formula, system, theory, remark, polar soft-mode frequency ω_SM along a [cm⁻¹], wavenumber of the soft transverse optical phonon polarised along b [cm⁻¹], c-axis soft-mode frequency [cm⁻¹], soft-mode share of the a-axis lattice permittivity, relative weight of the soft mode in the phonon part of the permittivity (E ∥ b), soft-mode share of the c-axis lattice permittivity
Ruddlesden-Popper Sr4Ti3O10 with 2 Sr replaced by Pb per 2 formula units, "lowest arrangement found, stress-free, space group P1, the ideal Ruddlesden-Popper cell's axes a ≤ b", PBEsol, "the same calculation in r2SCAN+rVV10 missed its lab check; functionals disagree on whether it's polar; the cell is polar, so this may be a frozen ferroelectric's response", 57, 47, 65, 0.34, 0.56, 0.22
8-formula-unit perovskite BaZrO3 cell containing 2 Na in place of Ba and 1 vacant O site, "lowest arrangement found, stress-free, space group Pmm2, pseudocubic axes a ≤ b ≤ c", r2SCAN+rVV10, "this method missed its lab check; the cell is polar, so this may be a frozen ferroelectric's response; its force constants are noisier than usual", 138, 134, 135, 0.18, 0.26, 0.28